1. Si: the Si(001) surface with 1 B, 1 P, 1 Si and 1 H added, structure 27b9e0: DFT-r2SCAN ΔE vs. initial structure -2.78 eV